Computed values

- rhombohedral Sn2Cd3Se3Te2 (R-3m), same cell size and shape as Sn2Ge3Se3Te2: DFT (PBEsol) DOS within ~0.2 eV of EF 0.229 states/eV per atom
- SiSSe (P21/c), -2% uniaxial strain along [001]: HSE06+D3 optical absorption threshold at 10 per micron 4.434 eV, spectral reflectance at 589 nm 14.88 %, index of refraction n for 589 nm light 2.256, extinction coefficient k at 589 nm 0.000, index of refraction n for 193 nm light 2.933, extinction coefficient k at 193 nm 1.113